interstitial H in amorphous In-Ga-Zn oxide (In:Ga:Zn = 4:2:3), mean over sites by HSE06 (relaxed in HSE06) + transition-state theory with r2SCAN prefactors (remark: a learned potential made the glass; not checked against measurements; only 10 of 24 sites gave a value; a larger cell would probably lower r2SCAN's barrier at most sites) → log10 rate constant (s⁻¹) at 100 °C for transfer of H from metal to oxygen forming OH, lowest-barrier path, charge state -1 -1.3, log10 rate constant (s⁻¹) at 250 °C for transfer of H from metal to oxygen forming OH, lowest-barrier path, charge state -1 2.8, log10 rate constant (s⁻¹) at 400 °C for transfer of H from metal to oxygen forming OH, lowest-barrier path, charge state -1 5.2
V_O filled by two H in amorphous In-Zn-O, In:Zn = 1:1, mean of the values at the individual sites by HSE06 + transition-state theory with r2SCAN prefactors (remark: a learned potential made the glass; not checked against measurements; a larger cell would probably lower r2SCAN's barrier at most sites) → log₁₀(k/s⁻¹), 2 M–H → M–H + hydroxyl via the lowest barrier, charge state 0, 100 °C -0.3, log₁₀(k/s⁻¹), 2 M–H → M–H + hydroxyl via the lowest barrier, charge state 0, 250 °C 3.4, log₁₀(k/s⁻¹), 2 M–H → M–H + hydroxyl via the lowest barrier, charge state 0, 400 °C 5.6
an O vacancy holding one H in amorphous In-Ga-Zn oxide (In:Ga:Zn = 1:4:1), mean over sites by HISS + transition-state theory with r2SCAN prefactors (remark: a learned potential made the glass; not checked against measurements) → log10 rate constant (s⁻¹) at 100 °C for transfer of H from metal to oxygen forming OH, lowest-barrier path, charge state +1 -6.3, log10 rate constant (s⁻¹) at 250 °C for transfer of H from metal to oxygen forming OH, lowest-barrier path, charge state +1 -0.8, log10 rate constant (s⁻¹) at 400 °C for transfer of H from metal to oxygen forming OH, lowest-barrier path, charge state +1 2.3
V_O filled by two H in amorphous Ga-Zn-O, Ga:Zn = 1:2, mean of the values at the individual sites by DD-PBE0 + transition-state theory with r2SCAN prefactors (remark: a learned potential made the glass; not checked against measurements) → log₁₀(k/s⁻¹), 2 M–H → M–H + hydroxyl via the lowest barrier, charge state 0, 100 °C -7.2, log₁₀(k/s⁻¹), 2 M–H → M–H + hydroxyl via the lowest barrier, charge state 0, 250 °C -1.5, log₁₀(k/s⁻¹), 2 M–H → M–H + hydroxyl via the lowest barrier, charge state 0, 400 °C 1.8
one H sitting in an O vacancy of amorphous Ga-Zn oxide having Ga:Zn = 2:1, mean of the values at the individual sites by DD-PBE0 + transition-state theory with r2SCAN prefactors (remark: a learned potential made the glass; not checked against measurements) → base-10 logarithm of the transition-state-theory rate (per second) of the lowest-barrier H hop between metal neighbors, q = +1, 100 °C -12.3, base-10 logarithm of the transition-state-theory rate (per second) of the lowest-barrier H hop between metal neighbors, q = +1, 250 °C -5.0, base-10 logarithm of the transition-state-theory rate (per second) of the lowest-barrier H hop between metal neighbors, q = +1, 400 °C -0.9
oxygen vacancy in amorphous Ga–Zn–O (Ga:Zn = 1:5), mean of the values at the individual sites by HSE06 (relaxed in HSE06) + transition-state theory with r2SCAN prefactors (remark: a learned potential made the glass; not checked against measurements; in r2SCAN it would probably ionise first at most sites; a larger cell would probably lower r2SCAN's barrier at most sites) → log10 k_hop(100 °C) in s⁻¹, minimum-Em vacancy jump, vacancy charge 0 -8.9, log10 k_hop(250 °C) in s⁻¹, minimum-Em vacancy jump, vacancy charge 0 -2.4, log10 k_hop(400 °C) in s⁻¹, minimum-Em vacancy jump, vacancy charge 0 1.2
H_i defect in amorphous In-Zn oxide, cation ratio In:Zn = 2:1, mean of the values at the individual sites by HISS + transition-state theory with r2SCAN prefactors (remark: a learned potential made the glass; not checked against measurements) → log10(k/s⁻¹) for the lowest-barrier proton transfer between O atoms at 100 °C, q = +1 3.5, log10(k/s⁻¹) for the lowest-barrier proton transfer between O atoms at 250 °C, q = +1 6.2, log10(k/s⁻¹) for the lowest-barrier proton transfer between O atoms at 400 °C, q = +1 7.6
interstitial H in amorphous In-Ga-Zn oxide (In:Ga:Zn = 2:1:2), mean over sites by r2SCAN + transition-state theory (remark: a learned potential made the glass; not checked against measurements) → log10(k/s⁻¹) for the lowest-barrier proton transfer between O atoms at 100 °C, q = +1 5.0, log10(k/s⁻¹) for the lowest-barrier proton transfer between O atoms at 250 °C, q = +1 7.4, log10(k/s⁻¹) for the lowest-barrier proton transfer between O atoms at 400 °C, q = +1 8.6